At the DFT-HSE06 level, near-interface In_Si in a-SiO2/a-InGaZnO4 (model 2) (1.6 Å into the amorphous SiO2 from interface 1, at a site bonded to 4 O, Fermi level at the VBM of amorphous InGaZnO4, against tetragonal In and Si) (remark: one site in one model; a hybrid's energy for a metal is a doubtful reference; not checked against measurements) shows a formation energy for a defect charge of -1 of 8.04 eV.

According to RPBE, the O_S defect in 2H-MoS2 (2H polytype, at the measured lattice, charge 0, C3v symmetry, local vibrational mode: the 3rd highest of 3, mostly of atoms other than the defect's O, in a phonon gap) (remark: its lab check passed, but had no case like this) has a ν_harm of 245 cm⁻¹.

At the PBE0-D3(BJ)//ωB97X-D3(BJ) level, the gas-phase ligand exchange Ni(acac)2 + Al(CH3)2Cl → Ni(acac)Cl + Al(acac)(CH3)2 (acac: acetylacetonate) (remark: not checked against measurements; a ground state's spin is unsure) shows a reaction enthalpy ΔHr (298 K) of -64.6 kJ/mol.

According to r2SCAN on HSE06 geometries, the Re_Si defect in zinc-blende Si0.5Ge0.5 (an ordered alloy, charge 0, spin 1/2, about D2d symmetry, nucleus: Si with 4 Ge at 2.40 to 2.41 Å, 3.94 Å from the atom with the most spin, mean of 4 alike) (remark: the isotropic part lacks core polarization) has a ²⁹Si a_iso of 9.54 MHz and an anisotropic ²⁹Si hyperfine constant b (A∥ = a + 2b) of 0.37 MHz.

According to DFT-r2SCAN, InAs (F-43m) (under [211] uniaxial tensile stress) (remark: on a k-mesh that may miss the band edges) has a theoretical Eg at 0% strain in tension of 0.00 eV, a theoretical Eg at 1% strain in tension of 0.00 eV, a theoretical Eg at 2.5% strain in tension of 0.00 eV, a theoretical Eg at 5% strain in tension of 0.00 eV, a theoretical Eg at 7.5% strain in tension of 0.00 eV and a theoretical Eg at 10% strain in tension of 0.00 eV.

At the r2SCAN with HSE06 band edges level, an erbium atom occupying a boron lattice site in zinc blende boron monophosphide (Δμ<sub>i</sub> = 0 for all elements, relative to the elemental phases) (remark: not converged with the cell's size; the guest's 4f shell is frozen; not checked against measurements) shows a defect formation energy with EF halfway between the VBM and CBM of 5.19 eV and a thermodynamically stable charge state at EF = E_VBM + Eg/2 of 0.00 e.

According to r2SCAN+rVV10, the band of the twist of SiH2 bonded to C and Ge (mixed with the rock of CH3 bonded to Si; one mode per cell) at the reacting site after the step SiH3CH3(g) → SiH2CH3* + H* (at two bonded surface atoms (bare Ge and bare Ge)) on otherwise H-terminated Si(110) (A_cell = 1.3 nm²) (remark: the product may have lower forms) has a portion of the band attributable to the stated motion of 72 %.

According to r2SCAN+rVV10, one Ta atom on free-standing pristine monolayer 1H-MoS2, at 6% biaxial tension (at the energy maximum along the penetration reaction coordinate) (remark: the top is a crossing of two electronic states) has a sheet deformation energy of 4.68 eV.

According to r2SCAN+rVV10, the reaction Si-O + NH3 → Si-NH2 + H-O of one molecule with one Si-O bond in amorphous HfSiO4 (at one 1.59 Å bond picked for a low product, with the attacked Si bonded to 4 O, and the leaving O to 1 Si and 1 Hf at an angle of 103° to the bond) (remark: not checked against measurements; a learned potential made the glass; the search is unsure in glasses with a metal) has an energy of the unreacted molecule adjacent to the bond vs. the isolated molecule and guest-free glass of -0.43 eV.

According to DFT-r2SCAN, an O atom (bonded to 2 Ga and 2 Zn; to 1 Ga and 2 Zn without the defect; 3.35 Å from the defect) at interstitial H (charge +1; as a hydroxyl; nearest metals Ga at 2.4 Å, Zn at 2.4 Å, Ga at 2.7 Å, Ga at 2.7 Å and Zn at 2.9 Å) in amorphous Ga-Zn mixed oxide with a molar Ga-to-Zn ratio of 1:1 (remark: not checked against measurements; a learned potential made the glass; includes a lasting rearrangement of the glass; without the cell's charged background, about 0.2 eV higher per unit of positive charge; with the core hole its sign may differ) has an initial-state O 1s core-level binding energy shift relative to the O average in the defect-free film of 0.01 eV and an O 1s binding energy shift without final-state effects, relative to the same atom in the absence of the defect of 0.17 eV.

According to BEEF-vdW on rescaled rev-vdW-DF2 geometries, O diffusion into the Si-terminated ZrSi2(021) surface (axes c < a < b, the most weakly bound atom of an adsorbed layer of 9.8 O atoms/nm² (6 per cell), with the others left on the surface, from its most stable site up to 2.58 Å deep to that 2.58 to 5.16 Å deep) (remark: not checked against measurements; metastable, as a structure with a displaced host atom lies lower) has an overall ΔE‡ (no ZPE correction) of 2.59 eV.

At the DD-PBE0 on HSE06 geometries level, Hf on Al's site next to O on N's site in wurtzite AlN (P63mc) (charge +1, spin 1/2, about C1 symmetry, nucleus: Al with 4 N at 1.88 to 1.90 Å, 5.32 Å from the atom with the most spin) shows an e²qQ/h of ²⁷Al of 1.75 MHz and a Voronoi spin population of the atom of 0.010 electrons.

At the PBEsol at r2SCAN's lattice level, the N_O-Ca_Zr associate in monoclinic ZrO2 (C1-symmetric defect at the 3-fold O site, q = +1) shows a nitrogen–oxygen bond distance in the defect center of 1.257 angstrom.

At the HISS level, a germanium dangling bond back-bonded to three germanium atoms near the interface of SiO2 with Ge(001) (1.0 Å from interface 2 into Ge, Fermi energy at the Ge VBM, chemical potential from H2 molecules) (remark: one site in one model; not checked against measurements) shows a defect formation energy at charge +1, measured from the H-passivated configuration of the site of 1.31 eV, a defect formation energy at charge 0, measured from the H-passivated configuration of the site of 0.94 eV and a defect formation energy at charge -1, measured from the H-passivated configuration of the site of 1.14 eV.

At the ωB97X-D3(BJ) level, the gas-phase oxidative addition Ir(acac)(CO)2 + PH3 → IrH(acac)(PH2)(CO)2 (acac: acetylacetonate) shows a r_P–H (broken bond, product geometry) of 2.77 angstrom, a product Mayer bond order for the broken phosphorus–hydrogen bond of 0.04, a length of the newly formed Ir–P bond in the product of 2.39 angstrom, a MBO of the newly formed Ir–P bond in the product of 0.89, a length of the newly formed Ir–H bond in the product of 1.58 angstrom and a MBO of the newly formed Ir–H bond in the product of 0.86.

According to ωB97X-D3(BJ), the transition state of the gas-phase abstraction Co(EtCp)2 + CH3 → Co(cyclo[C(CHCH3)CHCHCHCH])(EtCp) + CH4 (along the triplet reaction coordinate) has an unsigned imaginary frequency νi of 1511 cm⁻¹, a Hirshfeld partial charge summed over the first reactant's atoms of 0.02 e and a summed atomic spin populations Σρ_spin of the reactant 1 fragment of 1.43.

According to DFT (LDA), cation-codoped polar orthorhombic Hf0.5Zr0.5O2 containing Sc (9.38% of cation sites) and P (9.38% of cation sites) (stress-free, Hf13Zr13Sc3P3O64 SQS supercell, one configuration) (remark: not checked against measurements) has an arithmetic mean of the Voigt and Reuss bulk moduli of 191 GPa and a Hill average of the shear modulus, μH of 79 GPa.

According to rev-vdW-DF2, the reaction Hf(CH3O)(MeCp)2(NH3)* → Hf(CH3O)(MeCp)2(NH2)* + H* on Hf/N-terminated HfN(100) has a N-H bond length in the transition state (breaking bond) of 1.33 angstrom, an absolute value of the transition-state imaginary frequency, frozen slab of 1324 cm⁻¹, a net QTAIM charge on the adsorbate in the transition state of -0.44 e and a ΔZPE‡ (forward) of -0.12 eV.

According to ωB97M-V//ωB97X-D3(BJ), the reactant complex of the gas-phase insertion SiH(N(CH3)2)3 + SiCl2 → CH3N(CH3)Si(N(CH3)2)(SiHCl2)N(CH3)CH3 (singlet state) (remark: not checked against measurements) has an enthalpy relative to the separated reactants at 298 K of -84.9 kJ/mol.

At the DFT-HSE06 level, interstitial Te in zinc-blende CdTe (F-43m) (net spin 0 μB at charge +2 and 1 μB at charge +1) (remark: the same atoms are lower as another defect; one vibration describes it poorly; such values missed their lab check) shows a ħω_eff, charge state q = +2, along the +2/+1 configuration coordinate of 12 meV, a Huang-Rhys parameter for charge state +1, from the relaxed geometry of charge state +2 of 110 and a ħω_eff, charge state q = +1, along the +2/+1 configuration coordinate of 12 meV.

According to r2SCAN+rVV10, Sr-site-substituted SrTiO3 in the perovskite structure (4 Ca per 8 f.u.) (single quasi-random structure, (111) layer under -2% equibiaxial strain, sp. gr. P1) (remark: not checked against measurements) has a mean in-plane stress σ∥ (tension positive) of -6.9 GPa.

According to rev-vdW-DF2, SiHCl2 adsorbed on Ru/Si-terminated CsCl-type RuSi(110) precovered with 7.2 Cl per nm² (0.97 nm² cell) (remark: the layer rearranges into a higher form than its reference, and a lower one may exist; an adsorbed state may be short-lived) has a shortest interfacial Si–Ru bond, adsorbate Si to surface Ru of 2.40 angstrom, a shortest interfacial H–Ru bond, adsorbate H to surface Ru of 1.75 angstrom, a d_max(Cl-Si) within the adsorbate of 2.08 angstrom and an intramolecular Si–H bond length of the adsorbed species of 1.70 angstrom.

According to LC-ωPBE-D3(BJ)/SMD//B3LYP-D4 with no outer waters and a literature proton hydration energy, the aqueous protolytic equilibrium [Au(C5H7O2)(H2O)3]²⁺ ⇄ [Au(C5H7O2)(OH)(H2O)2]⁺ + H⁺ (ligand, in any protonation state: acetylacetonate) (remark: the same calculation in ωB97M-V/SMD missed its lab check; the method's mean absolute error on like measurements is 4.1 log units; a structure keeps a stray imaginary mode) has an acidity constant pK_a at 25 °C of -7.4.

At the DFT-r2SCAN level, an In atom (bonded to 5 O; 3.81 Å from the defect) at an O vacancy (charge 0; the missing O was bonded to 1 In and 2 Ga; nearest metals Ga at 1.4 Å, In at 1.9 Å, Ga at 2.2 Å, In at 3.6 Å and Ga at 3.7 Å) in amorphous In-Ga mixed oxide with a molar In-to-Ga ratio of 1:1 (remark: not checked against measurements; a learned potential made the glass; with the core hole its sign may differ) shows an initial-state In 1s core-level binding energy shift relative to the In average in the defect-free film of -0.13 eV and an In 1s binding energy shift without final-state effects, relative to the same atom in the absence of the defect of 0.07 eV.